Formula & Case & Functional & Remark & Result \\
\hline
hexagonal SiC (4H, P6₃mc) with 3.0×10²¹ Ge atoms/cm³ occupying 6.25% of the C positions & neutral dopant in a periodic supercell, hexagonal site with 4 Si neighbors, undoped r2SCAN lattice parameters, 3m site symmetry, without SOC & HSE06 on r2SCAN geometries & not checked against measurements; another form is close in energy, and other methods may prefer it; the valence band edge is ill-defined & computed mean energy of the second-lowest impurity band in the gap (above the valence band edge) 0.85 eV; computed bottom of the second-lowest impurity band in the gap (above the valence band edge) -0.17 eV; computed top of the second-lowest impurity band in the gap (above the valence band edge) 1.57 eV; filling of the second-lowest impurity band in the gap 100 %; share on Ge of the second-lowest impurity band in the gap 34 %; share on Ge's neighbors of the second-lowest impurity band in the gap 27 % \\
cubic SiC (3C, F-43m) with 6.25% of the carbon atoms replaced by bismuth (3.0×10²¹ cm⁻³) & periodic dopants in charge state q = 0, undoped lattice parameters from r2SCAN, w/o SOC & HSE06 on r2SCAN geometries & not checked against measurements; its carriers are neither clearly free nor bound; the valence band edge is ill-defined & computed mean energy of the second-lowest impurity band in the gap (above the valence band edge) 0.56 eV; computed bottom of the second-lowest impurity band in the gap (above the valence band edge) 0.26 eV; computed top of the second-lowest impurity band in the gap (above the valence band edge) 0.90 eV; filling of the second-lowest impurity band in the gap 100 %; share on Bi of the second-lowest impurity band in the gap 29 %; share on Bi's neighbors of the second-lowest impurity band in the gap 15 % \\